Calculated properties

## monoclinic ZrO2 (P21/c), As on Zr's site, charge 0, spin 1/2, about C1 symmetry, nucleus: O with 3 Zr at 2.09 to 2.21 Å, 2.51 Å from the atom with the most spin
DD-PBE0 on HSE06 geometries results
remark: this charge is never the stable one
isotropic ¹⁷O hyperfine coupling a: -19.2 MHz
axial ¹⁷O hyperfine coupling b (A∥ = a + 2b): -6.57 MHz
quadrupole coupling eQVzz/h of ¹⁷O: -1.49 MHz
net spin on the atom (in its Voronoi cell): 0.044 electrons

## short-circuited ZrN(111)/Al₀.₆₇Sc₀.₃₃N(0001)/ZrN(111) capacitor with a wurtzite film and Zr-terminated electrodes, 8 cation planes in the film, cation-ordered with zigzag chains of the minority species, lattice mismatch taken up by straining the rock-salt ZrN, sharp-interface monodomain model
PBEsol in Quantum ESPRESSO on r2SCAN+rVV10 geometries results
remark: not checked against measurements; a band edge may be pinned at the Fermi level
out-of-plane electric field in the film (negative if it opposes the polarization): -2.3 MV/cm

## amorphous Si₃N₄ with 4.3×10¹⁴ cm⁻² NH₂ and 4.3×10¹⁴ cm⁻² NH, reaction Mo(MeCp)(CO)2(NO) → Mo(MeCp)(CO)(NO)* + CO (Mo(MeCp)(CO)2(NO) = dicarbonyl(methylcyclopentadienyl)(nitrosyl)molybdenum), 10 Pa gas pressure, 1.16 nm² cell
transition-state theory on r2SCAN+rVV10 results
remark: this method missed its lab check on sticking probabilities; its edge-sharing tetrahedra may be unusually reactive; one patch of a glass that a learned potential made; the slab has a lower form
Arrhenius activation energy of the reaction from the adsorbed state (250 °C): 1.26 eV
log10 of the prefactor of the reaction from the adsorbed state in s⁻¹ (250 °C): 12.5
log10 of the rate constant of the reaction from the adsorbed state in s⁻¹ (250 °C): 0.4
log10 of the reverse rate constant in s⁻¹ (250 °C): 7.3
log10 of the reaction probability per collision (250 °C): -10.3

## product complex of the gas-phase ligand exchange SiH3N(CH3)2 + Zn(C2H5)2 → SiH2(CH2CH3)(N(CH3)2) + ZnH(C2H5), spin multiplicity 1
ωB97X-D3(BJ) results
entropy at 298 K and 1 bar relative to the separated reactants: -197.1 J/(mol K)
N-Zn distance (additional bond between the two reactants): 2.29 Å
N-Zn Mayer bond order (additional bond between the two reactants): 0.19
total Hirshfeld charge on the first reactant's atoms: -0.01 e

## gas-phase dissociation GeCl2(OEt) → GeCl(OEt) + Cl
ωB97M-V//ωB97X-D3(BJ) results
remark: not checked against measurements
bond dissociation energy at 0 K: 1.79 eV

## molybdenum (Mo) (Im-3m), Ni_Mo at the 1/2⟨111⟩ edge dislocation, b = 1/2⟨111⟩, ξ ∥ ⟨112⟩, (110) glide plane, defect repeated periodically every 7.7 Å along the line
GGA-PBEsol results
remark: the same calculation in r2SCAN missed its lab check in other metals
binding energy to the dislocation (positive if they attract): 1.49 eV

## amorphous SiOCN with 11% H (modelled as Si40O40N18C10H14), reaction Si-O + H2 → Si-H + H-O of one molecule with one Si-O bond, at one 1.62 Å bond picked as typical, with the attacked Si bonded to 3 O and 1 N, and the leaving O to 2 Si at an angle of 120° to the bond
PBE0-D3(BJ) on r2SCAN+rVV10 geometries results
remark: not checked against measurements; the glass is a bond-switching model
energy of the molecule beside the bond before it reacts (relative to the free gas and the empty glass): -0.13 eV

## bare molybdenum(110) versus amorphous SiO₂, OH coverage 4.1 nm⁻², initial uptake of MoO2Cl2 after the inhibitor 2,2,6,6-tetramethyl-3,5-heptanedione (enol) (100 Pa; a full layer wherever it stays), at 10 Pa precursor
transition-state theory on optB88-vdW//r2SCAN+rVV10 (no better than guessing on published processes) results
remark: r2SCAN+rVV10 missed its lab check on sticking probabilities; first steps on ideal surfaces, not a film's selectivity; one patch of a glass that a learned potential made; the slab has a lower form; this approach missed its lab check on selectivity; uptake on Mo(110) may be too high; uptake on SiO2 may be too low
log10 of the uptake rate on Mo(110) over that on SiO2 (250 °C): 5.7
log10 of the uptake rate on Mo(110) over that on SiO2 (400 °C): 5.4
log10 of the uptake rate on Mo(110) over that on SiO2 (550 °C): 5.2

## Ruddlesden–Popper (RP) compound Sr₄Ti₃O₁₀, (001) film at +2% biaxial strain, space group Aea2, the ideal Ruddlesden-Popper cell's axes a ≤ b, single domain at 0 K and fixed strain
r2SCAN+rVV10 with PBEsol's Born charges and ε∞ results
remark: this method missed its lab check; the cell is polar, so this may be a frozen ferroelectric's response
lowest principal static permittivity: 29.3
middle principal static permittivity: 65.8
highest principal static permittivity: 121

## chlorine-passivated germanium (111) surface, reaction GeH4(g) + Cl* → H* + GeH3Cl(g) (exchange with a surface group; the two bonds swap partners) at a surface Ge atom, lateral cell area of 1.25 nm²
transition-state theory on r2SCAN+rVV10 results
remark: not checked against measurements
log10 of the rate of crossing the barrier in s⁻¹ (from the gas at 1 Torr, per free site, 300 °C): -12.4
log10 of the rate of crossing the barrier in s⁻¹ (from the gas at 1 Torr, per free site, 400 °C): -10.2
log10 of the rate of crossing the barrier in s⁻¹ (from the gas at 1 Torr, per free site, 500 °C): -8.5

## the gas-phase reaction RhCp(C2Me2)(CO) → RhCp(C2Me2) + CO, C2Me2: 2-butyne
a collision-limit estimate on ωB97M-V//PBE0-D3(BJ) results
remark: not checked against measurements
log10 of an upper bound on the high-pressure rate constant in s⁻¹ (200 °C): 5.5
log10 of an upper bound on the high-pressure rate constant in s⁻¹ (300 °C): 7.6
log10 of an upper bound on the high-pressure rate constant in s⁻¹ (400 °C): 9.1

## 4H-silicon carbide, H at an interstitial site adjacent to a Cl-for-C substitution (Hᵢ–Cl_{C}), 4H polytype, charge -1, spin 1/2, on the hexagonal site of C, about C1 symmetry, nucleus: Si with 4 C at 1.88 to 1.89 Å, 2.65 Å from the atom with the most spin
HSE results
net spin on the atom (in its Voronoi cell): 0.057 electrons
net s spin on the atom (in its PAW sphere): 0.003 electrons
net p spin on the atom (in its PAW sphere): 0.002 electrons
net d spin on the atom (in its PAW sphere): 0.014 electrons

## gallium phosphide (GaP) (F-43m), shear displacement of 1/2[1-10] across the (111) slip plane, shuffle set, n = 2×10²⁰ cm⁻³
r²SCAN results
slip vector length: 3.855 Å

## gas-phase dissociation Mg(OH)(OiPr) → Mg(OiPr) + OH
PBE0-D3(BJ)//ωB97X-D3(BJ) results
remark: not checked against measurements
bond dissociation energy at 0 K: 4.36 eV

## first intermediate of Si-N bond cleavage by HCl in the silicon nitride cluster model Si(NH₂)₂F-NHSiH₃ in water, 3 further explicit waters, etchant at 1 mol/L, its parts already together, associative path; at this point: adduct
ωB97M-V/SMD//B3LYP-D4 results
Si-N Wiberg bond order (bond to the leaving group): 0.77
intrinsic atomic orbital charge on the central Si: 1.81 e
intrinsic atomic orbital charge on the leaving N: -1.19 e
Si-O Wiberg bond order (new bond): 0.43

## am-InGaZnO₄, O atom (bonded to 1 In, 1 Ga and 1 Zn; 3.05 Å from the defect) at an O vacancy holding one H (charge +1; as H on metal; the missing O was bonded to 2 Ga and 1 Zn; nearest metals Ga at 1.8 Å, Zn at 2.0 Å, Ga at 2.8 Å, In at 2.9 Å and In at 3.4 Å)
r²SCAN results
remark: such values missed their lab check; a learned potential made the glass; includes a lasting rearrangement of the glass
quadrupole coupling C_Q of ¹⁷O: 5.20 MHz
field-gradient asymmetry η: 0.23

## antipolar orthorhombic (Pbca) HfO2 with Ta on 6.25% of the cation sites and N on 3.12% of the anion sites, stress-free, one quasi-random Hf30Ta2O62N2 cell
LDA results
remark: not checked against measurements
energy relative to the polar Pca21 phase: -18.3 meV per formula unit

## H₃PO₄-assisted hydrolysis of the Si–N bond in the silicon nitride cluster model Si(NH₂)(OH)₂-NHSiH₃ in aqueous solution, extra explicit waters: 3, etchant: 1 M, mechanism: associative
ωB97M-V/SMD//B3LYP-D4 results
remark: this method missed its lab check
Gibbs energy of the reactant complex relative to the separated reactants (25 °C): -13.5 kJ/mol
Gibbs energy of the first transition state relative to the separated reactants (Si-O forms, 25 °C): 15.7 kJ/mol
Gibbs energy of the first intermediate relative to the separated reactants (adduct, 25 °C): -6.3 kJ/mol
Gibbs energy of the second transition state relative to the separated reactants (H transfer, 25 °C): 6.1 kJ/mol
Gibbs energy of the second intermediate relative to the separated reactants (adduct, 25 °C): 1.9 kJ/mol
Gibbs energy of the third transition state relative to the separated reactants (H transfer, 25 °C): 7.1 kJ/mol

## BuOH adsorbed on diamond(100)-(2×1), with one H on each dimer atom, intact molecule, surface coverage 0.99 nm^-2
r2SCAN+rVV10 results
net Bader charge on the adsorbate: -0.01 e
vacuum level shift on adsorption: -0.03 eV

## short-circuited capacitor of tetragonal P4mm PbTiO₃(001) with Ir-terminated IrAl(001) electrodes, 17-cation-layer film, PbO termination, CsCl-structured IrAl strained to the film lattice, abrupt monodomain model, polarization pointing from the first layer to the last
r2SCAN+rVV10 results
remark: not checked against measurements; the electrode is strained by up to 8.3%
density of states at the Fermi level in cation plane 7: 5.8e-06 per eV per cation
density of states at the Fermi level in cation plane 8: 1.7e-06 per eV per cation
density of states at the Fermi level in cation plane 9: 4e-07 per eV per cation
density of states at the Fermi level in cation plane 10: 1.5e-06 per eV per cation
density of states at the Fermi level in cation plane 11: 1.6e-06 per eV per cation
density of states at the Fermi level in cation plane 12: 3.7e-05 per eV per cation

## cleavage of the Si–N bond of the silicon nitride cluster model Si(NH₂)₃-NH₂ by H₃PO₄ in aqueous solution, extra explicit waters: 3, etchant: 1 M, mechanism: associative
ωB97M-V/SMD//B3LYP-D4 results
remark: this method missed its lab check
electronic energy of the reactant complex relative to the separated reactants: -89.3 kJ/mol
electronic energy of the first transition state relative to the separated reactants (Si-O forms and H transfer): -69.4 kJ/mol
electronic energy of the first intermediate relative to the separated reactants (adduct): -173.0 kJ/mol
electronic energy of the second intermediate relative to the separated reactants (adduct): -172.6 kJ/mol
electronic energy of the second transition state relative to the separated reactants (2 H transfers): -133.5 kJ/mol
electronic energy of the third intermediate relative to the separated reactants (adduct): -160.1 kJ/mol

## AlIn₃As₄ (P-43m), Zn-for-Al substitution (ZnAl), ordered compound, μ_i set to the pure elements
r2SCAN+rVV10 with HSE06 band edges results
remark: not checked against measurements
formation energy with Fermi level in mid gap: 0.98 eV
most stable charge with Fermi level in mid gap: -1 e

## hcp Ru (21-31) twin grain boundary with Ti solute atoms, substitutional solute on the Ru site, 3.21 atoms nm⁻²
PBEsol + Landauer transport results
remark: the same calculation in r2SCAN missed its lab check on pure metals' clean boundaries; may not be converged
specific resistance added to the clean boundary's: 0.104 fΩ m²
specific resistance: 0.871 fΩ m²
mean electron reflection probability: 56.8 %
Landauer conductance per area: 0.6519 ×10¹⁵ S/m²

## attack of aqueous F⁻, accompanied by NH₄⁺, that breaks the Si–Si bond of the Si cluster model SiH₂(SiH₃)-SiH₃, explicit solvation by 3 extra waters, 1 molar etchant in preassociated form, associative channel
LC-ωPBE-D3(BJ)/SMD//B3LYP-D4 results
remark: this method missed its lab check
Gibbs energy barrier at 25 °C (largest rise from the reactants or any minimum reached first): 125.2 kJ/mol
log10 of the Eyring rate per bond in s⁻¹ (25 °C, 1 mol/L of preassociated etchant): -9.1

## first transition state in the aqueous cleavage of the Si-N bond of Si(OSiH3)3-NHSiH3 (a cluster model of silicon oxynitride) by water, 3 further explicit waters, in pure water, associative path; at this point: Si-O forms
B3LYP-D4/C-PCM results
Si-N distance (bond to the leaving group): 1.724 Å
magnitude of the imaginary frequency: 84 cm-1
Si-O distance (forming bond): 2.246 Å
angle between the forming bond and the bond to the leaving group: 84 degrees

## monoclinic arsenic triselenide (P2₁/c), P at an interstitial site (Pᵢ), under the most favourable growth conditions for the dopant, Δμ_P = 0 eV relative to the elemental phase
r2SCAN+rVV10 with HSE06 band edges results
remark: a lower state may be missing; not checked against measurements
formation energy with Fermi level at valence band top (charge -3): 5.90 eV
formation energy with Fermi level in mid gap: 1.49 eV

## *H₂O → *OH + *H on the Al/Rh-terminated RhAl(110) facet
rev-vdW-DF2 results
O-H distance in the transition state (breaking bond): 1.39 Å
magnitude of the transition state's imaginary frequency (rigid slab): 992 cm-1
net Bader charge on the adsorbate in the transition state: -0.49 e
zero-point correction to the forward barrier: -0.18 eV

## near-interface oxygen vacancy in a-Al₂O₃/a-InGaZn₄O₇, at a depth of 4.1 Å in amorphous Al₂O₃ from interface 1, 3-fold coordinated by Al
TASK results
remark: one site in one model; one charge is only metastable; the defect moves or rebonds away from this site; not converged with the cell's size; a lower structure may be missing; the same calculation in HSE06 missed its lab check
transition level above valence band of amorphous InGaZn4O7 (+2/+1): 4.27 eV
transition level above valence band of amorphous InGaZn4O7 (+2/0): 3.41 eV

## a-InGaZnO (In:Ga:Zn = 5:1:3), O atom (bonded to 1 Ga and 2 Zn; 3.10 Å from the defect) at interstitial H (charge -1; as H on metal; nearest metals Zn at 1.6 Å, Zn at 1.7 Å, Zn at 2.9 Å, In at 2.9 Å and Ga at 3.0 Å)
r²SCAN results
remark: not checked against measurements; a learned potential made the glass; usually not the lowest form at this charge; without the cell's charged background, about 0.2 eV higher per unit of positive charge; with the core hole its sign may differ
initial-state O 1s binding-energy shift (relative to its element's mean in the defect-free film): -0.27 eV
initial-state O 1s binding-energy shift (relative to the same atom without the defect): 0.07 eV

## the gas-phase dissociative ionization e⁻ + HfF3 → HfF2⁺ + F + 2 e⁻
B2GP-PLYP-D3(BJ)//ωB97X-D3(BJ) results
remark: not checked against measurements
thermochemical threshold energy at 0 K: 14.38 eV

## layered hexagonal phase of GaN containing zinc at 12.5% and molybdenum at 4.17% of the cation sites, constrained to stay flat, 0 GPa, Ga₄₀Zn₆Mo₂N₄₈ quasirandom supercell, single configuration
r²SCAN results
remark: not checked against measurements
lattice constant a: 3.317 Å
lattice constant c: 4.769 Å

## B4 zinc oxide, H at an interstitial site adjacent to a Mg-for-Zn substitution (Hᵢ–Mg_{Zn}), charge +1, atom: O with 1 H at 0.97 Å, 1 Mg at 2.00 Å and 2 Zn at 2.06 to 2.07 Å, 1.0 Å from the defect
PBEsol ΔSCF on r2SCAN geometries results
remark: such values missed their lab check
core-level O 1s binding-energy shift (relative to the perfect crystal): 2.16 eV